At the rev-vdW-DF2 level, TiCl_ads → Ti_ads + Cl_ads on Al3Ti(110), Al-terminated (remark: this method missed its lab check) shows an activation barrier from the adsorbed reactant of 0.99 eV.
According to harmonic transition-state theory on optB88-vdW//rev-vdW-DF2, the reaction AlH3(N(CH3)3)* → AlH3* + N(CH3)3* on Al/Ni-terminated NiAl(110) precovered with 1.8 (Cp) per nm² (cell cross-section 1.64 nm^2) (remark: the same calculation in rev-vdW-DF2 missed its lab check on clean surfaces' barriers; only an estimate, as no saddle converged; may be too fast, as any rise to the separated fragments isn't counted) has a log10 of the forward rate constant in s⁻¹ (200 °C) of 6.8, a log10 of the forward rate constant in s⁻¹ (300 °C) of 8.1, a log10 of the forward rate constant in s⁻¹ (400 °C) of 9.0 and a log10 of the reaction probability per collision from the gas (300 °C, if the layer doesn't block it) of 0.0.
According to transition-state theory on HSE06-D3(BJ)//r2SCAN+rVV10, the reaction O-H* + RuO4 → O-RuO3(OH)* at a full inhibitor layer of butyltrihydroxysilane (bound by Si(nBu)(OH)3 + H* → SiC4H11O2* + H2O; 2.8 per nm²), less one molecule per cell, on a-SiO2 with a surface OH coverage of 4.1 per nm² (surface cell area 1.45 nm², p = 10 Pa) (remark: not checked against measurements; one patch of a glass that a learned potential made; the slab has a lower form; with estimated vibrations) has a log10 of the rate constant of the reaction from the adsorbed state in s⁻¹ (250 °C) of -1.7.
At the HSE06 level, Ti on Hf's site in HfZrO4 (Pc) (polar orthorhombic phase, Hf and Zr in alternate (001) planes, charge +1, spin 1/2, about C1 symmetry, nucleus: O with 1 Ti at 1.89 Å, 1 Zr at 2.25 Å and 1 Hf at 2.52 Å, 2.29 Å from the atom with the most spin) (remark: a lower, rearranged state exists) shows a net p spin on the atom (in its PAW sphere) of 0.314 electrons.
According to r²SCAN, cherepanovite (rhodium monoarsenide) (structure optimized with r2SCAN, axes chosen so that c > a > b) has a product ρλ of resistivity and mean free path (constant mean free path, along a) of 30.1 ×10⁻¹⁶ Ω m², a product ρλ of resistivity and mean free path (constant mean free path, along b) of 19.9 ×10⁻¹⁶ Ω m², a product ρλ of resistivity and mean free path (constant mean free path, along c) of 15.9 ×10⁻¹⁶ Ω m² and a product ρλ of resistivity and mean free path (constant mean free path, from the conductivity's mean over directions) of 20.5 ×10⁻¹⁶ Ω m².
According to optB88-vdW//r2SCAN+rVV10, a full inhibitor layer of butanoic acid (bound by nPrCOOH → C4H7O2* + ½ H2) on clean TiN(100) (surface cell area 1.78 nm², 5.6 molecules nm⁻²) (remark: r2SCAN+rVV10 missed its lab check on layers' densities and losses; its electronic state is in doubt) has a mean reaction energy per molecule of -2.60 eV and a reaction energy of putting back the most weakly held molecule of -2.15 eV.
At the PBEsol ΔSCF on r2SCAN+rVV10 geometries level, an O atom (in C5H7O; bonded to C, and to Si of the surface) of reacted acetylacetone (enol) (split into C5H7O (on Si) and OH (on Si)) on bare Si(100) p(2×2) surface with tilted dimers (at a coverage of 0.85/nm²) (remark: other products may be lower; less sure, as electrons probably drifted into a level that the hole pulls down) shows a core-level O 1s binding energy (from the vacuum level of the adsorbate-free surface, calibrated to one measured line) of 537.68 eV.
At the PBEsol + Boltzmann transport with a constant mean free path level, orthorhombic Pd3Pb2As (Cmc21, #36) (DFT structure at the r2SCAN level, a axis longest and c shortest) (remark: the same calculation in r2SCAN missed its lab check) shows an apparent carrier density from the size of the mean Hall coefficient at 295 K of 1.77 ×10²² cm⁻³ and a Hall mobility at 295 K per nm of mean free path of 1.46 cm²/(V s).
At the r2SCAN-D4//ωB97X-D3(BJ) level, the gas-phase dissociative ionization e⁻ + GeH3(NHMe) → GeH3 + NHMe⁺ (rearranged) + 2 e⁻ (remark: not checked against measurements) shows a thermochemical threshold energy at 0 K of 9.18 eV.
According to r2SCAN+rVV10, the reaction N-TaCl4* + NH3 → N-TaCl3(NH2)* + HCl (co-reactant's ligand exchange; following N-H* + TaCl5 → N-TaCl4* + HCl; the grafted Ta is bonded to one N of the surface; one surface proton has also moved) on β-Si3N4(0001) substrate with reactive-site densities of 6.0 NH2/nm² and 6.0 NH/nm² (periodic surface cell, 1.50 nm²) (remark: other bonds change too) has a zero-point correction to the reaction energy (from the separated reactants to the separated products) of -0.09 eV.
At the LAK on r2SCAN geometries level, a Ga atom (bonded to 5 O at 1.87 to 2.01 Å) (the lower in coupling of 2 such) in Ga2O3 with an amorphous structure (quenched structure 2, no defects) (remark: such values missed their lab check; a learned potential made the glass) shows a quadrupole coupling C_Q of ⁷¹Ga of 20.0 MHz.
At the r²SCAN level, an In atom (bonded to 5 O; 3.83 Å from the defect) at an O vacancy (charge +2; the missing O was bonded to 3 In and 1 Zn; nearest metals In at 2.4 Å, In at 2.5 Å, In at 2.6 Å, Zn at 2.8 Å and In at 3.5 Å) in amorphous multicomponent oxide with In, Ga and Zn cations in a mole ratio of 3:1:2 (remark: such values missed their lab check, which had only other elements; a learned potential made the glass) shows a quadrupole coupling C_Q of ¹¹⁵In of -357 MHz and a field-gradient asymmetry η of 0.87.
At the scalar-relativistic PBE0 level, an isolated neutral Pd–Xe atom pair (lowest electronic state found, classical scattering, repulsive part of the potential, vs. center-of-mass energy) (remark: not checked against measurements) shows a momentum-transfer cross section (at 100 eV) of 5.37 Å², a momentum-transfer cross section (at 300 eV) of 3.55 Å², a momentum-transfer cross section (at 1000 eV) of 2.02 Å² and a momentum-transfer cross section (at 3000 eV) of 1.09 Å².
At the r²SCAN level, Ni impurity at the Σ5 (210)[001] symmetric tilt grain boundary in face-centered cubic Rh (substitutional at a Rh site 3.7 Å from the GB plane, one solute per 0.81 nm²) (remark: this method missed its lab check) shows a segregation energy from a substitutional site in bulk Rh (negative if bound) of -0.10 eV.
According to PBEsol + Kubo-Greenwood, random vacancies on the N sublattice of trigonal Ta2N (ditantalum nitride) (P-3m1, #164) (concentration 18% on the nitrogen sublattice, 6.1 per 100 sites overall, frozen ions, orientationally averaged) (remark: not checked against measurements; a cell changed shape, which a film might not allow) has a residual resistivity of 79.2 μΩ cm and a residual resistivity per defect concentration of 13 μΩ cm per % of sites.
According to PBEsol, an F guest atom in an interstitial hole of the asymmetric 70° (10 -6 -4 1)/(8 -6 -2 -9) grain boundary of A3 (hcp) Ru (ML-potential energy ranking 42 of 79 (1 = lowest energy), solute loading 0.99 atoms per nm²) (remark: not checked against measurements; it moved off that site as it relaxed) has a segregation energy from its most stable site in bulk Ru (negative if bound) of -1.23 eV.
At the r2SCAN+rVV10 level, Ta(NMe2)5 adsorbed on bare cubic TaN(100), distorted (molecular adsorption, coverage 0.65 nm⁻²) (remark: partly dissociated, with a bond stretched by over 18%; the thin slab distorts; the surface is metastable, as it has a lower form) shows a net Bader charge on the adsorbate of -0.30 e and a work function change on adsorption of -0.68 eV.
At the r²SCAN level, CsCl-type RuAl(110) with one surface Ru vacancy per cell (101 Å² surface cell) (remark: not checked against measurements) shows a fraction of reflected electrons that keep their in-plane wavevector of 0.65 and a fraction of electrons reflected into another band of 0.35.
At the rev-vdW-DF2 level, the splitting of surface-bound SiClF2 into surface-bound SiClF and one fluorine adatom on the molybdenum/silicon-terminated (110) face of tetragonal MoSi2 shows a F-Si distance in the transition state (breaking bond) of 2.82 Å, a magnitude of the transition state's imaginary frequency (rigid slab) of 37 cm-1, a net Bader charge on the adsorbate in the transition state of -0.91 e and a zero-point correction to the forward barrier of -0.02 eV.
At the r2SCAN with semicore states level, an O atom (bonded to 1 In and 2 Ga at 1.86 to 2.05 Å) in amorphous multicomponent oxide with In, Ga and Zn cations in a mole ratio of 2:1:1 (quenched structure 7, no defects) (remark: such values missed their lab check; a learned potential made the glass) shows a quadrupole coupling C_Q of ¹⁷O of 6.51 MHz.
At the DD-PBE0 on HSE06 geometries level, Al on Sn's site in rutile SnO2 (P42/mnm) (charge 0, spin 1/2, about C2v symmetry) shows a net spin on all the Al atoms of -0.01 electrons, a net spin on all the O atoms of 1.02 electrons and a net spin on all the Sn atoms of -0.02 electrons.
At the LAK on r2SCAN geometries level, an O atom (bonded to 1 Ga and 2 Zn; 2.69 Å from the defect) at an O vacancy holding two H (charge 0; as two H on metals; the missing O was bonded to 1 In and 3 Zn; nearest metals Zn at 1.9 Å, Zn at 2.1 Å, Zn at 2.3 Å, In at 2.6 Å and Zn at 3.1 Å) in amorphous multicomponent oxide with In, Ga and Zn cations in a mole ratio of 1:1:4 (remark: such values missed their lab check; a learned potential made the glass) shows a quadrupole coupling C_Q of ¹⁷O of 4.69 MHz.
At the r²SCAN level, Ir_Ni in a-Ni60Nb40 (averaged over the different sites) (remark: not checked against measurements; a learned potential made the glass; only 2 sites gave a value; sites were chosen for an easy hop of the host's atom) shows a binding energy to a neighbouring Ni vacancy (positive if they attract) of 0.16 eV and a barrier to hop into a neighbouring Ni vacancy of 0.47 eV.
According to r2SCAN on r2SCAN+rVV10 geometries, a surface N atom (bonded to 2 H and Al, and to Zr of the adsorbate; accepting an H bond from N, donating an H bond to Cl, donating an H bond to N; level with the adsorbate-free surface's top heavy atom; one of 3 alike) beside intact adsorbed ZrCl4 on AlN(0001), with NH2 on three in four of the top Al atoms and NH3 on the rest (coverage 1.00 per nm²) (remark: the slab has an unscreened polarization field) has a Bader charge of N (ground state) of -1.59 e, a Bader charge of N (with the core hole, counting its charge) of -1.42 e and a range of the initial-state N 1s shifts over the like atoms (highest less lowest) of 0.21 eV.